Calculated properties

compound  symmetry  theory  shear elastic modulus [GPa]  elastic modulus (E) [GPa]
Li4Ba3As4  Immm  DFT (r2SCAN)  27  66
MgZn4Te5  I-4  DFT (r2SCAN)  22  57